Computed values

Calculations on the (11-20) surface of HfVN2 [P-6m2] (3.6 Å film) with r²SCAN (remark: doubtful) yield a work function φ of 2.57 eV.
With DFT-LDA, we obtain for a two-dimensional crystal of WSTe [R3m] (3 layers) (remark: doubtful) a work function φ of 5.99 eV.